tetragonal Ga2Se5 [I4/m, No. 87] (temperature: 300) was studied in r2SCAN, where its LTC in the direction of easiest heat flow at 300 K from the phonon Boltzmann equation at the r2SCAN level equals 4.23 W/(m·K), its direction-averaged phonon thermal conductivity of the isotopically pure crystal at 300 K from the Boltzmann transport equation with r2SCAN equals 2.99 W/(m·K), its r2SCAN BTE 4ph share of heat-carrying phonon scattering at T = 300 K equals 11.9 %, its mean free path above which phonons carry half of the heat at 300 K (Boltzmann transport, r²SCAN) equals 53.6 nm, its lattice thermal conductivity κ_a at 300 K from r2SCAN BTE calculations equals 2.32 W/(m·K) and its b-axis lattice thermal conductivity at 300 K from the Boltzmann transport equation with r2SCAN equals 2.32 W/(m·K). Within r2SCAN, orthorhombic MnGe3O8 [Cmmm, No. 65] (temperature: 300) (remark: without scattering by spins) is found to have a LTC in the direction of easiest heat flow at 300 K from the phonon Boltzmann equation at the r2SCAN level of 52.02 W/(m·K), a direction-averaged phonon thermal conductivity of the isotopically pure crystal at 300 K from the Boltzmann transport equation with r2SCAN of 41.97 W/(m·K), a lattice thermal conductivity κ_a at 300 K from r2SCAN BTE calculations of 36.23 W/(m·K), a b-axis lattice thermal conductivity at 300 K from the Boltzmann transport equation with r2SCAN of 32.40 W/(m·K) and a κ_L,c(300 K) from DFT (r2SCAN) + phonon BTE of 52.02 W/(m·K). monoclinic ordered CdSb0.5As0.5 [P21/c, No. 14] (temperature: 300) was studied in r2SCAN+rVV10, where its LTC in the direction of easiest heat flow at 300 K from the phonon Boltzmann equation at the r2SCAN level equals 1.02 W/(m·K), its direction-averaged phonon thermal conductivity of the isotopically pure crystal at 300 K from the Boltzmann transport equation with r2SCAN equals 0.84 W/(m·K), its r2SCAN BTE 4ph share of heat-carrying phonon scattering at T = 300 K equals 22.3 %, its mean free path above which phonons carry half of the heat at 300 K (Boltzmann transport, r²SCAN) equals 35.5 nm, its lattice thermal conductivity κ_a at 300 K from r2SCAN BTE calculations equals 1.01 W/(m·K) and its b-axis lattice thermal conductivity at 300 K from the Boltzmann transport equation with r2SCAN equals 0.70 W/(m·K). As measured, ZrSiO4 (I41/amd) has a thermal conductivity of 0.0401 W/(cm K), or 4.01 W/(m K) (zircon, single crystal, in the basal plane, 318.7 K, natural crystal with some impurity). zircon (ZrSiO4) (temperature: 300) was studied in r2SCAN, where its LTC in the direction of easiest heat flow at 300 K from the phonon Boltzmann equation at the r2SCAN level equals 23.72 W/(m·K), its direction-averaged phonon thermal conductivity of the isotopically pure crystal at 300 K from the Boltzmann transport equation with r2SCAN equals 21.48 W/(m·K), its r2SCAN BTE 4ph share of heat-carrying phonon scattering at T = 300 K equals 4.0 %, its mean free path above which phonons carry half of the heat at 300 K (Boltzmann transport, r²SCAN) equals 52.9 nm, its lattice thermal conductivity κ_a at 300 K from r2SCAN BTE calculations equals 19.75 W/(m·K) and its b-axis lattice thermal conductivity at 300 K from the Boltzmann transport equation with r2SCAN equals 19.75 W/(m·K).